First-principles data

zinc-blende boron phosphide, Mo_B center by HSE06 hybrid DFT → distance from the Mo atom to its nearest neighbour, P (charge -1) 2.17 Å, displacement of the Mo atom from the lattice site (charge -1) 0.02 Å